Formula & Theory & Lattice thermal conductivity along the most conductive direction at 300 K (BTE, r2SCAN) [W m-1 K-1] & Phonon MFP at 50% of cumulative κ$_{L}$ at 300 K from the Boltzmann transport equation with r2SCAN [nm] & Tr(κ$_{L}$)/3 of the isotopically pure material at 300 K (BTE, r2SCAN functional) [W m-1 K-1] & Four-phonon contribution to the total scattering rate of heat-carrying phonons at 300 K (BTE, r2SCAN) [%] \\
\hline
Ruddlesden-Popper SrLa$_{2}$Al$_{2}$O$_{7}$ & r²SCAN & 9.22 & 19.7 & 8.38 & 13 \\